{"formula": "BaSbO(BO3)", "sg": "Pnma", "case": "Si on B's site", "xc": "r²SCAN with HSE06 band edges", "unpaired electrons (charge +1)": 0.00, "unpaired electrons (charge 0)": 1, "unpaired electrons (charge -1)": 0.00}
{"formula": "monoclinic Ca2Ge3O8", "sg": "C2/m", "case": "La on the Ca site (La_Ca)", "xc": "r²SCAN with HSE06 band edges", "unpaired electrons (charge +1)": 0.00, "unpaired electrons (charge 0)": 1, "unpaired electrons (charge -1)": 0.00}
{"formula": "monoclinic Al4Sc2Ba6O15", "sg": "P2/c", "case": "La on the Ba site (La_Ba), at (x, y, z) = (0.5, 0.25, 0.58), Wyckoff 4g", "xc": "r²SCAN with HSE06 band edges", "unpaired electrons (charge +1)": 0.00, "unpaired electrons (charge 0)": 1, "unpaired electrons (charge -1)": 0.00}
{"formula": "BaAu2SnS4", "sg": "C2221", "case": "Cr on Sn's site", "xc": "r²SCAN+rVV10 with HSE06 band edges", "remark": "further charges may be stable", "unpaired electrons (charge 0)": 2, "unpaired electrons (charge -1)": 3}
{"formula": "tetragonal BeCu2SiSe4", "sg": "I-42m", "case": "Be-on-Si antisite defect (Be_Si)", "xc": "r²SCAN with HSE06 band edges", "remark": "further charges may be stable", "unpaired electrons (charge 0)": 0.00, "unpaired electrons (charge -1)": 1, "unpaired electrons (charge -2)": 0.00}
{"formula": "Ba3SnTeS4", "sg": "Cmcm", "case": "Sn on Ba's site, site 4c at 0 0.05 0.25", "xc": "r²SCAN+rVV10 with HSE06 band edges", "remark": "further charges may be stable; From another starting structure this defect rearranged the whole cell, so a lower form exists, its energies are upper limits, and its levels may be wrong", "unpaired electrons (charge +2)": 0.00, "unpaired electrons (charge +1)": 1, "unpaired electrons (charge 0)": 0.00}
{"formula": "orthorhombic SnSrO3", "sg": "Imma", "case": "interstitial O (O_i)", "xc": "r²SCAN with HSE06 band edges", "remark": "further charges may be stable; The perfect crystal gains by a distortion that a defect or a carrier set off in another calculation, so it is probably unstable at 0 K, and these numbers are for the undistorted form", "unpaired electrons (charge +1)": 1, "unpaired electrons (charge 0)": 0.00, "unpaired electrons (charge -2)": 0.00}
{"formula": "Ba4B2ON4", "sg": "Cmce", "case": "F on O's site", "xc": "r²SCAN with HSE06 band edges", "remark": "further charges may be stable", "unpaired electrons (charge +1)": 0.00, "unpaired electrons (charge 0)": 1}